Computed values

- Fe (Fm-3m): AM05 (remark: doubtful) average DOS within approximately ±0.4 eV of the Fermi level 1.659 states/eV per atom